tetragonal Ca5RhPd4 (space group P4/mmm, #123) by GGA-PBEsol (remark: without LO-TO splitting) → highest zone-center phonon 262 cm-1
rhombohedral Pb5S3Te2 (space group R-3m, #166) by GGA-PBEsol (remark: without LO-TO splitting) → highest zone-center phonon 218 cm-1
MgSc3In (space group Cmcm) by PET-MAD-S 1.6 (machine-learned potential) (remark: without LO-TO splitting) → highest zone-center phonon 264 cm-1
tetragonal WAgCu (space group I4mm, #107) by GGA-PBEsol (remark: without LO-TO splitting) → highest zone-center phonon 220 cm-1
cubic Mn2FeGa by GGA-PBEsol (remark: doubtful; without LO-TO splitting) → highest zone-center phonon 279 cm-1
MgIrGe (space group P-62m) by SevenNet-0 (machine-learned potential) (remark: without LO-TO splitting) → highest zone-center phonon 249 cm-1
tetragonal CaZn2GaAl (space group I-4m2, #119) by GGA-PBEsol (remark: without LO-TO splitting) → highest zone-center phonon 249 cm-1
SrNi2Si (space group Pmmn) by PET-OMat-S (machine-learned potential) (remark: without LO-TO splitting) → highest zone-center phonon 391 cm-1